{"formula": "orthorhombic YCoGe", "sg": "No. 62", "xc": "r²SCAN", "root-mean-square displacement of Y along one axis at 0 K [angstrom]": 0.038, "root-mean-square displacement of Co along one axis at 0 K [angstrom]": 0.044, "root-mean-square displacement of Ge along one axis at 0 K [angstrom]": 0.039}